crystal	space group	system	method	conduction band minimum below the vacuum level [eV]	expt.
β-BaZn2P2	-	(101)-oriented surface, 11.4 Å thin film	PBEsol	4.17	-
wurtzite aluminium nitride	-	(11-20)-oriented surface, 9.3 Å thin film	PBE	2.84	AlN (wurtzite, P63mc): electron affinity = 1.9 eV (298 K)
LaCuO2	-	film with its surfaces parallel to the (11-20) planes, thickness ≈ 8 Å, Al substituted for the outermost La	HSEsol	2.86	-
magnesium metasilicate (MgSiO3)	C2/m	(100)-oriented surface, 10.3 Å thin film	PBE	3.26	-
cubic barium difluoride	Fm-3m	(111)-oriented surface, 10.8 Å thin film	HSE06@PBE	0.96	-
orthorhombic tridymite (SiO2)	C2221	(110) surface, 8.8 Å film	LDA	4.93	SiO2 (amorphous): electron affinity = 0.9 eV (300 K, approximate)
cadmium(II) selenide (CdSe)	-	film with its surfaces parallel to the (110) planes, ca. 9 Å thick	HSE06@PBE	4.10	-
vacancy-ordered double perovskite rubidium hexabromostannate(IV)	Fm-3m	(111)-oriented surface, 18.4 Å thin film	r2SCAN	4.79	-
MgSiAs2	-	(11-20) film, about 10 Å thick (on the ordered crystal's own axes), with Bi for the outermost As	PBE	4.06	-
gallium(III) arsenide (GaAs)	-	film with its surfaces parallel to the (110) planes, ca. 10 Å thick	PBE	4.08	-
GaPO4	I-4	(100) surface, 10.0 Å film	PBE	5.30	-
GeSiO4	P2_1	(001)-oriented surface, 14.3 Å thin film	PBEsol+D3(BJ)	5.36	-